Compound	Space group	Case	Method	Result
SrTeO3 (strontium tellurite)	P2_1/c, No. 14	-	DD-r²SCANH with spin-orbit coupling	computed band gap 6.24 eV
CaNiGa3	I4mm, No. 107	(110) slab, non-spin-polarized	DFT-r2SCAN	work function 3.66 eV
LaV3O9	P2_1/m, No. 11	-	DFT-r2SCAN	density 4.19 g/cm³; energy above competing phases 15 meV/atom; cohesive energy 6.18 eV/atom
NaGdPd14S16	C2, No. 5	(12-1) slab	DFT-r2SCAN	surface energy 0.86 J/m²
In3Se4	P-3m1, No. 164	-	r²SCAN+rVV10	bulk modulus 43 GPa
Cu6TaO8Cl	Fm-3m, No. 225	-	r²SCAN+U+rVV10	bulk modulus 176 GPa
BaCaSiO4	P2_12_12_1, No. 19	-	DFT-r2SCAN	density 4.59 g/cm³; energy above competing phases 21 meV/atom; cohesive energy 6.16 eV/atom
Cu3POSe3	Cm, No. 8	-	DFT-r2SCAN	volume 18.9 Å³ per atom